Calculated properties

tetragonal N2 Nb1 Ti2 W1 (P4mm) | r2SCAN | volume: 12.3 Å³/atom
wurtzite InN (P63mc) | LDA | lowest optical phonon at the zone centre (negative if imaginary): 85.23 cm⁻¹
orthorhombic Cr5 Pt1 (Cmmm) | r2SCAN+SOC (remark: doubtful) | net magnetic moment: 0.65 μB/atom
trigonal C2 Sn2 Ti3 V1 (P3m1) | PBEsol | bulk modulus: 152 GPa
LiMgSb (P63mc) | PBEsol (remark: doubtful: two programs disagree under PBEsol) | lattice thermal conductivity along the c axis at 300 K: 3.484 W/(m K)
Pt5AlSn (P4/mmm) | r2SCAN | density: 15.91 g/cm³ | mean distance to the nearest neighbour: 2.728 Å | lattice constant a: 3.930 Å | lattice constant c: 7.574 Å | mean distance from the Sn site to its 8 nearest neighbours: 2.726 Å
trigonal P2 Sr1 Zn2 (P-3m1) | vdW-DF-C09 | hole mass (harmonic mean over directions): 0.206 m_e
In2Te (R-3m) | SCAN+rVV10 | density of states within about 0.2 eV of the Fermi level: 0.324 states/eV per atom